With PBEsol, we obtain for ordered CsLiSe0.25S0.75 in Cm (remark: doubtful: it relaxed to a cell whose proportions differ from the given one's by over 8%) a formation energy from the elements of -1.0 eV atom⁻¹.
With PET-MAD-S 1.6 (machine-learned potential), we obtain for Zn2CdHg4STe6 in Cm a formation energy from the elements of -0.4 eV atom⁻¹.
With MACE-MPA-0 (machine-learned potential), we obtain for Ba2SrZn in P4mm a formation energy from the elements of -0.1 eV atom⁻¹.
Calculations on La3Al4 in Immm with r²SCAN yield a formation energy from the elements of -0.5 eV atom⁻¹.
With revTPSS, we obtain for La3In3Sc2O12 in R3 (remark: doubtful: it includes the strain energy of another functional's geometry) a formation energy from the elements of -2.7 eV atom⁻¹.
With vdW-DF3-opt2, we obtain for LaGaSe2 in Pm (remark: doubtful: it includes the strain energy of another functional's geometry) a formation energy from the elements of -1.4 eV atom⁻¹.
Calculations on MgFe4Sn6 in I-42m with optB88-vdW (remark: doubtful: it includes the strain energy of another functional's geometry) yield a formation energy from the elements of 0.1 eV atom⁻¹.
Calculations on Cs3AlGa2Bi3H3 in R3 with r²SCAN yield a formation energy from the elements of -0.4 eV atom⁻¹.
With PBEsol, we obtain for Pd2Au5Ag2 in C2/m a formation energy from the elements of -0.1 eV atom⁻¹.
With r²SCAN, we obtain for SrAl2H2 in P-3m1 (remark: doubtful: it includes the strain energy of another functional's geometry) a formation energy from the elements of -0.4 eV atom⁻¹.
With WC, we obtain for Cs2RbScF6 in Fm-3m (remark: doubtful: it includes the strain energy of another functional's geometry) a formation energy from the elements of -3.3 eV atom⁻¹.
Calculations on SrPd4In in F-43m with WC (remark: doubtful: it includes the strain energy of another functional's geometry) yield a formation energy from the elements of -0.5 eV atom⁻¹.
With HSE06, we obtain for NiVO4 in C2/m (remark: doubtful: it includes the strain energy of another functional's geometry) a formation energy from the elements of -1.8 eV atom⁻¹.
With PBEsol, we obtain for Hf2Zr4CO2 in C2/m a formation energy from the elements of -1.5 eV atom⁻¹.
Calculations on ordered In0.625Ga0.375Se0.75S0.25 in P3m1 with PET-OMat-S+D3(BJ) (machine-learned potential) yield a formation energy from the elements of -0.5 eV atom⁻¹.
Calculations on Ag2CuIn4 in C2/m with PET-MAD-S 1.6 (machine-learned potential) yield a formation energy from the elements of 0.0 eV atom⁻¹.
With PBEsol, we obtain for Ca4SeTe3 in Cmmm a formation energy from the elements of -1.7 eV atom⁻¹.
With HSE06, we obtain for BaAuSbTe3 in P21/m a formation energy from the elements of -0.7 eV atom⁻¹.
Calculations on Ba3Sr3Ir3AlGa2 in Cm with SG4 yield a formation energy from the elements of -0.4 eV atom⁻¹.
With PBEsol, we obtain for CSiGe2 in Pmn21 a formation energy from the elements of 0.3 eV atom⁻¹.
With MS0, we obtain for Ti4CoIr3Ge4 in Pm (remark: doubtful: it includes the strain energy of another functional's geometry) a formation energy from the elements of -0.8 eV atom⁻¹.
Calculations on Y2PdGa in P4/mmm with PET-OMat-S (machine-learned potential) yield a formation energy from the elements of -0.8 eV atom⁻¹.
Calculations on MgSc4Ag5 in P4/mmm with HSE06 (remark: doubtful: it includes the strain energy of another functional's geometry) yield a formation energy from the elements of -0.3 eV atom⁻¹.
Calculations on La2Ti2O7 in C2/m with vdW-DF2 (remark: doubtful: it includes the strain energy of another functional's geometry) yield a formation energy from the elements of -3.7 eV atom⁻¹.